At the PBEsol level, the band of the rock of NH2 bonded to Si (mixed with the motion of the slab's own bonds; 3 modes per cell) at the reacting site before the step N-H* + Hf(NEtMe)4 → N-Hf(NEtMe)3* + HNEtMe on α-cristobalite SiO2(101) with 4.9 NH2 per nm² (1.6 nm² cell) (remark: such values missed their lab check in r2SCAN+rVV10; one of several forms of this termination) shows a mean harmonic wavenumber weighted by IR intensity of 916 1/cm.
According to PBE0-D3(BJ)//ωB97X-D3(BJ), the gas-phase ion-pair formation e⁻ + (SiMeCl2)2 → CH3SiCl2SiCl2⁻ + CH3⁺ + e⁻ (parent molecule: 1,1,2,2-tetrachloro-1,2-dimethyldisilane) (remark: not checked against measurements) has a 0 K thermochemical limit for the reaction of 10.95 eV.
At the HISS level, Taᵢ in monoclinic HfO₂ (space group P2₁/c) (net magnetization 1 μB (q = +2), 0 μB (q = +1)) (remark: such values missed their lab check) shows a lattice relaxation energy in charge state +2, starting from the relaxed structure of charge state +1 of 0.82 eV, a SHR in charge state +2, from the geometry of charge state +1 of 23, an effective mode energy in charge state +2, one-dimensional +2/+1 configuration coordinate of 27 meV, a lattice relaxation energy in charge state +1, starting from the relaxed structure of charge state +2 of 0.77 eV, a SHR in charge state +1, from the geometry of charge state +2 of 22 and an effective mode energy in charge state +1, one-dimensional +2/+1 configuration coordinate of 26 meV.
According to LAK on r2SCAN geometries, an O atom (bonded to 1 In, 1 Ga and 2 Zn; 3.23 Å from the defect) at interstitial H (charge -1; as H on metal; nearest metals Zn at 1.8 Å, In at 2.0 Å, In at 2.4 Å, Ga at 2.7 Å and Ga at 2.7 Å) in a-InGaZnO₄ (cooling rate 3 K/ps) (remark: such values missed their lab check; a learned potential made the glass; usually not the lowest form at this charge) has a ¹⁷O C_Q of 3.35 MHz.
According to r2SCAN+rVV10//rev-vdW-DF2, H/MoSi₂(112) (tetragonal, Si termination, O precoverage 7.3 nm⁻²) (supercell area of 1.24 nm²) (remark: the same calculation in rev-vdW-DF2 missed its lab check on clean surfaces; the surface itself rearranges; the layer rearranges into a lower form than its reference; the layer has a lower arrangement that the search missed; may include a further rebuilding of the surface) has a ΔEf (vs. H₂(g)) of -0.61 eV and an E_ads − E_ads(clean surface), positive if weaker of 0.01 eV.
According to r2SCAN + SOC + Boltzmann transport with a constant mean free path, HfCuSiAs (space group P4/nmm) (relaxed using the r2SCAN functional) (remark: not checked against measurements) has a transverse orbital magnetoresistance Δρ/ρ at Bλ = 100 T nm (averaged over three axes) of 2.9 %, a transverse orbital magnetoresistance Δρ/ρ at Bλ = 1000 T nm (averaged over three axes) of 100 %, a longitudinal orbital MR ratio [ρ(B) − ρ(0)]/ρ(0) at Bℓ = 100 T nm, three-axis mean of 1.5 % and a longitudinal orbital MR ratio [ρ(B) − ρ(0)]/ρ(0) at Bℓ = 1000 T nm, three-axis mean of 46 %.
At the r²SCAN level, N on O's site in amorphous Ga-Zn oxide (Ga:Zn = 1:1) (at an O site originally bonded to Ga at 1.83 Å, Ga at 1.88 Å, Zn at 1.99 Å) (remark: a learned potential made the glass; not checked against measurements, and a related check on crystals missed; a single hole may be bound too weakly; one site in one model) shows a (+1/0) CTL below the CBM of 1.28 eV, a (0/-1) CTL below the CBM of 0.79 eV, a (+1/0) CTL above the VBM of 0.49 eV and a (0/-1) CTL above the VBM of 0.98 eV.
According to r2SCAN+rVV10, HfO₂ with the monoclinic P21/c structure, Fe acceptors on 6.25% of the cation sublattice, O-site vacancies (1.56%) providing charge compensation (no applied stress, one SQS realization with cell contents Hf₃₀Fe₂O₆₃) (remark: not checked against measurements) has a relative energy (polar Pca2_1 phase = 0) of -49.0 meV per formula unit.
According to HSE06, Sn on Ga's site with added H near the interface of amorphous Al2O3 on amorphous InGaZnO4 (2.5 Å into the amorphous InGaZnO4 from interface 1) (remark: one site in one model) has a net spin polarization N↑ − N↓ in charge state +2 of 0.00 μ_B.
At the HSE06 level, Ir_Ga in CuAu-type InGaAs₂ (net magnetization 0 μB (q = +2), 1 μB (q = +1)) (remark: such energies were too low in their lab check) shows a vertical PL energy, conduction band electron captured by the defect at q = +2 of 0.43 eV and a vertical photoionisation energy for hole release from charge state +2 of 0.20 eV.
At the r2SCAN + T-matrix and Boltzmann transport level, P_As in ZB InAs (charge q = 0, n_def = 1×10²⁰ cm⁻³) (remark: this method missed its lab check; the host's gap nearly or wholly closes in this functional) shows an average phonon-defect scattering rate at 0.5 THz due to the mass difference only of 0.0089 ns⁻¹, an average phonon-defect scattering rate at 1 THz due to the mass difference only of 0.20 ns⁻¹, an average phonon-defect scattering rate at 1.5 THz due to the mass difference only of 2.5 ns⁻¹ and an average phonon-defect scattering rate at 2 THz due to the mass difference only of 3.8 ns⁻¹.
At the RPBE on rescaled rev-vdW-DF2 geometries level, the Ge_Si defect in the topmost plane of the Si-terminated (111) surface of NiSi₂ (remark: the same calculation in rev-vdW-DF2 missed its lab check on pure metals) shows an E_sub (Ge replacing Si, solid Ge and Si as references) of -0.13 eV and an E_segr from a like site at 4.6 Å depth to this site (negative if exothermic) of -0.58 eV.
According to LDA, Y,Ge-codoped t-ZrO₂ (P42/nmc) with 12.5% Y and 6.25% Ge on the cation sublattice and 3.12% of O sites vacant for charge compensation (no applied stress, one SQS realization with cell contents Zr₂₆Y₄Ge₂O₆₂) (remark: the same calculation in r2SCAN+rVV10 missed its lab check) has an average low-frequency dielectric constant at constant strain of 33.5, a smallest principal component of the clamped static dielectric tensor of 26.8, a middle principal static relative permittivity at fixed strain of 33.5 and a highest principal component of the static clamped-strain permittivity of 40.2.
According to harmonic transition-state theory on RPBE//rev-vdW-DF2, CH₃CH₂CH₂(a) → CH₃CH₂CH(a) + H(a) on Al₃Sc(111)-Al/Sc has a log10 of the forward rate constant in s⁻¹ at 200 °C of 3.1, a log10 of the forward rate constant in s⁻¹ at 300 °C of 4.8, a log10 of the forward rate constant in s⁻¹ at 400 °C of 6.0 and a log₁₀(k_−1/s⁻¹), reverse step, per site with θ = 1 for each reacting adsorbate, T = 300 °C of 2.4.
According to r2SCAN with semicore states, a Zn atom (bonded to 4 O at 1.94 to 2.02 Å) in amorphous In-Zn oxide (In:Zn = 1:3) (defect-free, quenched sample 3) (remark: such values missed their lab check; a learned potential made the glass) has a ⁶⁷Zn quadrupole coupling C_Q (eQV_zz/h) of 16.2 MHz.
At the r2SCAN+rVV10 level, atomic N adsorbed on bare TiN(111), ending in Ti (coverage of 1.08 × 10¹⁴ cm⁻²) (remark: this method missed its lab check; the slab's magnetism is unchecked; the slab's magnetism is probably much exaggerated) shows a ΔE_ads (negative means binding) of -7.66 eV and an adsorption energy relative to ½ N₂ of -2.87 eV.
At the RPBE//r2SCAN+rVV10 level, the removal of one surface atom as PtCl(g) on initially bare Pt(110), after adsorbing 9.2 Cl per nm² (0.87 nm² cell) (remark: not checked against measurements; an upper bound) shows a removal energy of the most easily removed site found, with surface species providing any ligands of 3.22 eV.
According to r²SCAN, polar orthorhombic (Pca21) HfO2 with Ca on 9.38% of the cation sites and compensating vacancies on 4.69% of the O sites (stress-free, one quasi-random Hf29Ca3O61 cell) (remark: not checked against measurements; the polar phase is strongly distorted; a more distorted form of the stress-free polar phase is lower) has an a lattice parameter of 5.214 Å, a lattice parameter b of 5.071 Å and a lattice parameter c of 5.113 Å.
According to HSE06, the chlorine–vacancy pair moving on the oxygen sublattice in MgO (space group Fm3̄m) (path: the lowest for long-range travel, charge +3) (remark: an unconfirmed saddle; not checked against measurements) has a barrier height for migration of 2.11 eV.
According to LAK on r2SCAN geometries, an In atom (bonded to 6 O; 3.48 Å from the defect) at an O vacancy holding one H (charge +1; as H on metal; the missing O was bonded to 4 In; nearest metals In at 2.1 Å, In at 2.2 Å, In at 2.6 Å, In at 3.0 Å and In at 3.5 Å) in amorphous In-Zn mixed oxide with a molar In-to-Zn ratio of 2:1 (remark: such values missed their lab check, which had only other elements; a learned potential made the glass; the sign means little, as η is near 1) has a ¹¹⁵In nuclear quadrupole coupling constant (C_Q) of 184 MHz.
According to PBEsol on rescaled r2SCAN geometries, cleavage fracture along a (111) sheet of H_i defects in Al (space group Fm3̄m) (H areal density 7.26 nm⁻², i.e. 1 per 2 in-plane primitive cells, uncharged cell, interlayer spacing 2.30 Å at the cut) (remark: not checked against measurements) has a relaxed W_sep (total for the two surfaces) of 1.365 J/m².
At the PBEsol on r2SCAN+rVV10 geometries level, a substrate-free ultrathin film of anatase-type TiO₂ (parent space group I41/amd, (101) orientation, 4 cation layers) (2×1 cell, with 2 × (O replaced by 2 F) on each face per 39 Å² cell) (remark: not checked against measurements) shows a surface formation energy (mean of both faces, relative to the crystal and free HF and H2O at 0 K) of -0.52 J/m², a total-energy change per oxygen atom of the bare film replaced by 2 F, with uptake of HF and release of H₂O (exothermic if negative) of -1.335 eV and an absolute value of the vacuum-level discontinuity across the film of 0.00 eV.
At the r2SCAN+rVV10 level, tetragonal (P42/nmc) ZrO₂ with uncompensated O vacancies on 1.56% of the O sites (coherent with the polar phase's (001) plane at -2% biaxial strain, in its own energetically preferred orientation, Zr₃₂O₆₃ simulation cell) (remark: not checked against measurements) shows a pseudocubic lattice parameter, shortest axis of 4.960 Å, a second-longest pseudocubic lattice parameter of 5.118 Å and a long-axis lattice parameter of the pseudocubic cell of 5.165 Å.
According to CCSD(T)//ωB97X-D3(BJ), the gas-phase ion-pair formation e⁻ + BiMe → Bi⁺ + CH3⁻ + e⁻ (remark: not checked against measurements; an atom's spin-orbit lowering may be too small) has a 0 K thermochemical limit for the reaction of 8.91 eV.